{"formula": "NiAs-type ScTe", "case": "Mg incorporated on the Sc sublattice, 25% Mg", "xc": "OFR2", "density of states within about 0.4 eV of the Fermi level [states/eV per atom]": 0.684}
{"formula": "tetragonal Sn₂InMg₉", "sg": "P4/mmm, #123", "case": "Tl incorporated on the In sublattice, 1 in 4", "xc": "PBEsol", "density of states within about 0.4 eV of the Fermi level [states/eV per atom]": 0.390}
{"formula": "L12 FeNi₃", "case": "Na incorporated on the Ni sublattice, 1 in 24", "xc": "LDA", "density of states within about 0.4 eV of the Fermi level [states/eV per atom]": 1.013, "spin polarisation near the Fermi level [%]": -56.15, "net spin moment of the cell [μB]": 35.8, "largest spin moment on one atom [μB]": 2.789}
{"formula": "HfZr5In6", "sg": "Immm", "xc": "r2SCAN+SOC", "density of states within about 0.4 eV of the Fermi level [states/eV per atom]": 0.600}
{"formula": "monoclinic TaHf₃Se₈", "sg": "P2/m, #10", "case": "two-dimensional (2D) nanosheet, 1 layer", "xc": "r2SCAN+D3(BJ)", "density of states within about 0.2 eV of the Fermi level [states/eV per atom]": 0.294}
{"formula": "monoclinic ZrSrAs₂O₈", "sg": "C2/m, #12", "xc": "HSE06", "lattice constant a [Å]": 8.579, "lattice constant b [Å]": 5.595, "lattice constant c [Å]": 7.624, "density [g/cm³]": 4.145, "β of the conventional cell [°]": 91.25}
{"formula": "huntite-type Al₃YbB₄O₁₂", "case": "neutral vacant B site (site 1 of 2), 40-atom cell", "xc": "r2SCAN", "remark": "4f levels left out; 4f moments left out", "net spin moment of the cell [μB]": 3, "largest spin moment on one atom [μB]": 0.787}
{"formula": "monoclinic PtSn₂Se₂S₄", "sg": "Cm, #8", "xc": "rev-vdW-DF2", "volume [Å³ per atom]": 22.6}
{"formula": "orthorhombic FeUSi", "sg": "Pnma, #62", "xc": "HISS", "density of states within about 0.4 eV of the Fermi level [states/eV per atom]": 0.183}
{"formula": "NiPo", "sg": "P63/mmc", "case": "(10-10) surface, 14.4 Å film", "xc": "r2SCAN", "mean distance to the nearest neighbour [Å]": 2.679, "distance between the film's outermost nuclei [Å]": 13.15, "shortest distance between two atoms [Å]": 2.586}
{"formula": "monoclinic PtZr₄HfS₁₂", "sg": "C2/m, #12", "xc": "r2SCAN+D3(BJ)", "mean electron effective mass [electron masses]": 0.74}
{"formula": "tetragonal CoGdSi₃ (100)", "sg": "I4mm, #107", "case": "8.1 Å film", "xc": "r2SCAN", "density of states within about 0.2 eV of the Fermi level [states/eV per atom]": 0.385, "spin polarisation near the Fermi level [%]": -19.29, "largest spin moment on one atom [μB]": 7.083}
{"formula": "PtPd4Cu4", "sg": "I4/mmm", "case": "(001) surface, 7.4 Å film", "xc": "HSEsol", "remark": "doubtful", "density of states within about 0.2 eV of the Fermi level [states/eV per atom]": 0.324}
{"formula": "tetragonal Al₂Co", "sg": "P4/mmm, #123", "case": "Zn incorporated on the Al sublattice, 1 in 16", "xc": "BEEF-vdW", "remark": "doubtful: it includes the strain energy of another functional's geometry", "substitution energy [eV]": 0.43}
{"formula": "GdCd3", "sg": "P63/mmc", "xc": "HSE06", "net magnetic moment [μB per atom]": 1.88}
{"formula": "tetragonal Li₂RbF₃ (100)", "sg": "I4/mmm, #139", "case": "3.8 Å film", "xc": "MS-B86bl", "ionization potential [eV]": 6.74}
{"formula": "orthorhombic ordered GaP₀.₂As₀.₈ (100)", "sg": "Imm2, #44", "case": "7.9 Å film", "xc": "r2SCAN", "mean distance to the nearest neighbour [Å]": 2.394, "distance between the film's outermost nuclei [Å]": 6.528, "shortest distance between two atoms [Å]": 2.322}
{"formula": "monoclinic Ge₃Sb₂SeTe₅", "sg": "Cm, #8", "case": "neutral vacant Te site (site 5 of 5), 33-atom cell, from the pure elements", "xc": "r2SCAN-L", "remark": "doubtful: it includes the strain energy of another functional's geometry", "formation energy [eV]": 1.98}
{"formula": "monoclinic Ga₂SSe₂ (010)", "sg": "Cm, #8", "case": "7.5 Å film", "xc": "r2SCAN", "electron affinity [eV]": 3.76}
{"formula": "monoclinic Sn₂Au₃Ca₂", "sg": "C2/m, #12", "case": "neutral Ca antisite on the Sn site (13-fold site), 42-atom cell", "xc": "PBEsol", "density of states within about 0.4 eV of the Fermi level [states/eV per atom]": 0.320}
{"formula": "monoclinic Fe₃Si₄ (010)", "sg": "C2/m, #12", "case": "3.6 Å film", "xc": "LDA+SOC", "remark": "doubtful: it includes the strain energy of another functional's geometry", "surface energy [J/m²]": 2.26}
{"formula": "hexagonal LuRbO₂ (112̄0)", "sg": "P6₃/mmc, #194", "case": "5.1 Å film", "xc": "r2SCAN", "ionization potential [eV]": 2.96}
{"formula": "Y6C2NTe3", "case": "(010) film, about 11 Å thick ({11-20} on the underlying hexagonal axes), with Se for the outermost Te", "xc": "HSE06", "work function [eV]": 2.95}
{"formula": "Sc5PtAu4", "sg": "P4/mmm", "xc": "PBEsol", "formation energy [eV per atom]": -0.90}
{"formula": "monoclinic ordered Sn₀.₂₅Ge₀.₆₂₅Si₀.₁₂₅", "sg": "Cm, #8", "xc": "HSE06", "density of states within about 0.4 eV of the Fermi level [states/eV per atom]": 0.024}
{"formula": "monoclinic V₂NiO₆ (001)", "sg": "C2/c, #15", "case": "5.3 Å film", "xc": "PBEsol+DMFT", "largest lasting moment of a d shell in the paramagnet [μB]": 1.891, "largest instantaneous moment of a d shell [μB]": 1.927}
{"formula": "monoclinic ordered Ga₀.₂₅In₀.₇₅Sb₀.₂₅P₀.₅As₀.₂₅", "sg": "Cm, #8", "xc": "HSE06", "calculated band gap [eV]": 0.42}
{"formula": "monoclinic Ti₂ZrTe₄", "sg": "C2/m, #12", "xc": "PBEsol", "volume [Å³ per atom]": 24.3}
{"formula": "hexagonal Pd₃Ti₃Ge₂Si (101̄0)", "sg": "P6̄2m, #189", "case": "11.3 Å film", "xc": "HSEsol", "calculated band gap [eV]": 0.00}
{"formula": "Ba2Ca7", "sg": "P-31m", "case": "(10-10) surface, 11.9 Å film", "xc": "PBEsol", "density of states within about 0.2 eV of the Fermi level [states/eV per atom]": 1.615}
{"formula": "tetragonal ZnCu₂I₄", "sg": "I4̄2m, #121", "xc": "PET-MAD-S 1.6 (machine-learned potential)", "formation energy [eV per atom]": -0.55}
{"formula": "rhombohedral Al₂InB₂As₅", "sg": "R3m, #160", "case": "Ge incorporated on the As sublattice (site 3 of 5), 1 in 15", "xc": "HSE06", "calculated widest gap near the Fermi level [eV]": 0.259, "calculated gap between filled and empty levels [eV]": 0.000}